Calculated properties

Task: estimate the PBE+D3(BJ) result for the neutral C interstitial in hexagonal CaGa2 (P6_3/mmc, no. 194) (calculated in a cell of 24 atoms).
Answer: density of states within about 0.4 eV of the Fermi level 0.308 states/eV per atom

Q: What does DFT (r2SCAN) give for Sb substituting for Zn in trigonal CaZn2As2 (P-3m1, no. 164) (1/12 substitution)?
A: The substitution energy is 3.1 eV.

Task: estimate the LAK result for monoclinic In2GaAlAs4(010) (Cm, no. 8) (film thickness 8.4 Å) (remark: doubtful: it includes the strain energy of another functional's geometry).
Answer: surface energy 0.6 J/m2

Task: estimate the PBE+D3 result for a sheet of InGaSe2 (P63mc) (3 layers) (remark: doubtful).
Answer: ionization potential 5.2 eV